RbNa2Np2O7 (P-1) | r2SCAN+U | nearest neighbours (Np–O) 1.93 Å | nearest neighbours (Na–O) 2.26 Å | nearest neighbours (Rb–O) 3.04 Å
Ba3SrSb2O9 (P-3m1) | r2SCAN meta-GGA | nearest neighbours (Sb–O) 1.93 Å | nearest neighbours (Sr–O) 2.35 Å | nearest neighbours (Ba–O) 2.91 Å
La₈RuIrPt₂ (P2/m) | r2SCAN meta-GGA | nearest neighbours (La–Ru) 2.83 Å | nearest neighbours (La–Ir) 2.87 Å | nearest neighbours (La–Pt) 2.89 Å
PdTiSe₂ (C2/m) | r2SCAN+rVV10 | nearest neighbours (Pd–Se) 2.45 Å | nearest neighbours (Ti–Se) 2.48 Å
Rb₂MoCl₆ (R-3m) | r2SCAN+U+rVV10 | nearest neighbours (Mo–Cl) 2.40 Å | nearest neighbours (Rb–Cl) 3.50 Å
Y₂Ag₃Au (P4mm) | r2SCAN meta-GGA | nearest neighbours (Y–Ag) 2.98 Å | nearest neighbours (Ag–Ag) 2.99 Å | nearest neighbours (Y–Au) 2.99 Å
AcZnPuO₆ (P312) | r2SCAN meta-GGA | nearest neighbours (Pu–O) 2.00 Å | nearest neighbours (Zn–O) 2.11 Å | nearest neighbours (Ac–O) 2.52 Å
CuHgF₃ (P-1) | r2SCAN meta-GGA | nearest neighbours (Cu–F) 1.86 Å | nearest neighbours (Hg–F) 2.25 Å
schoenite (K₂Mg(SO₄)₂·6H₂O) | r2SCAN meta-GGA | nearest neighbours (H–O) 0.98 Å | nearest neighbours (S–O) 1.48 Å | nearest neighbours (Mg–O) 2.02 Å | nearest neighbours (K–O) 2.71 Å
MnRh₂Se₄ (Fd-3m) | r2SCAN meta-GGA | nearest neighbours (Rh–Se) 2.50 Å | nearest neighbours (Mn–Se) 2.52 Å
Li₂UTi₂Se₆ (C2/m) | r2SCAN meta-GGA | nearest neighbours (Ti–Se) 2.63 Å | nearest neighbours (Li–Se) 2.68 Å | nearest neighbours (U–Se) 2.82 Å
Sn₂VF₆ (C2/m) | r2SCAN+U+rVV10 | nearest neighbours (V–F) 2.07 Å | nearest neighbours (Sn–F) 2.17 Å
Pd7Bi2 (P42/mnm) | r2SCAN meta-GGA | nearest neighbours (Pd–Pd) 2.78 Å | nearest neighbours (Pd–Bi) 2.80 Å
Sc₃NiIr₂ (Cmmm) | r2SCAN meta-GGA | nearest neighbours (Sc–Ni) 2.75 Å | nearest neighbours (Sc–Ir) 2.76 Å
KCdVCl₆ (Cc) | r2SCAN+U+rVV10 | nearest neighbours (V–Cl) 2.39 Å | nearest neighbours (Cd–Cl) 2.61 Å | nearest neighbours (K–Cl) 3.07 Å
La2InN3 (C2/c) | r2SCAN meta-GGA | nearest neighbours (In–N) 2.11 Å | nearest neighbours (La–N) 2.38 Å
Ba2YCu2InO7 (P4/mmm) | r2SCAN+U | nearest neighbours (Cu–O) 1.92 Å | nearest neighbours (In–O) 2.01 Å | nearest neighbours (Y–O) 2.39 Å | nearest neighbours (Ba–O) 2.62 Å
LaAgO₃ (R-3c) | r2SCAN meta-GGA | nearest neighbours (Ag–O) 2.11 Å | nearest neighbours (La–O) 2.38 Å
La₆Fe₉Al₄As (I4/mcm) | r2SCAN meta-GGA | nearest neighbours (Fe–Fe) 2.44 Å | nearest neighbours (Fe–Al) 2.56 Å | nearest neighbours (La–Fe) 3.19 Å | nearest neighbours (La–As) 3.35 Å
Na₂Co(CO₃)₂ (P-1) | r2SCAN+U | nearest neighbours (C–O) 1.29 Å | nearest neighbours (Co–O) 2.10 Å | nearest neighbours (Na–O) 2.30 Å
C₁₅H₂₁N₂P (P-1) | r2SCAN+rVV10 | nearest neighbours (H–N) 1.02 Å | nearest neighbours (C–H) 1.08 Å | nearest neighbours (C–N) 1.36 Å | nearest neighbours (P–N) 1.59 Å
C18H24I2 (P-1) | r2SCAN+rVV10 | nearest neighbours (C–H) 1.09 Å | nearest neighbours (C–C) 1.52 Å | nearest neighbours (C–I) 2.26 Å
Gd2CoPo2O6(SO4)2 (P-1) | r2SCAN+U | nearest neighbours (S–O) 1.48 Å | nearest neighbours (Po–O) 2.00 Å | nearest neighbours (Co–O) 2.03 Å | nearest neighbours (Gd–O) 2.25 Å
C₁₂H₁₂CdCl₂N₂ (C2/c) | r2SCAN+rVV10 | nearest neighbours (H–C) 1.08 Å | nearest neighbours (N–C) 1.33 Å | nearest neighbours (C–C) 1.38 Å | nearest neighbours (N–Cd) 2.36 Å | nearest neighbours (Cd–Cl) 2.56 Å
LaGeI (P-3m1) | r2SCAN+rVV10 | nearest neighbours (Ge–Ge) 2.55 Å | nearest neighbours (La–Ge) 3.18 Å | nearest neighbours (La–I) 3.29 Å
MnGeO (Pmn2₁) | r2SCAN meta-GGA | nearest neighbours (Ge–O) 1.94 Å | nearest neighbours (Mn–O) 2.07 Å
Tl₃TiBr₆ (P2₁/c) | r2SCAN+U+rVV10 | nearest neighbours (Ti–Br) 2.59 Å | nearest neighbours (Tl–Br) 3.20 Å
NiAu₆Zn (P4/mmm) | r2SCAN meta-GGA | nearest neighbours (Au–Au) 2.82 Å | nearest neighbours (Ni–Au) 2.83 Å | nearest neighbours (Au–Zn) 2.85 Å
BaNiRhCu (R3m) | r2SCAN meta-GGA | nearest neighbours (Ni–Rh) 2.45 Å | nearest neighbours (Rh–Cu) 2.48 Å | nearest neighbours (Ba–Ni) 2.95 Å
C₆H₇N₃OS (P-1) | r2SCAN+rVV10 | nearest neighbours (H–N) 1.02 Å | nearest neighbours (C–H) 1.08 Å | nearest neighbours (C–O) 1.25 Å | nearest neighbours (C–N) 1.34 Å | nearest neighbours (C–C) 1.37 Å | nearest neighbours (C–S) 1.69 Å
Ba4PtO (C2/c) | r2SCAN+rVV10 | nearest neighbours (Ba–O) 2.49 Å | nearest neighbours (Ba–Pt) 3.15 Å
LaSc₄Se₆ (Cmcm) | r2SCAN meta-GGA | nearest neighbours (Sc–Se) 2.71 Å | nearest neighbours (La–Se) 2.97 Å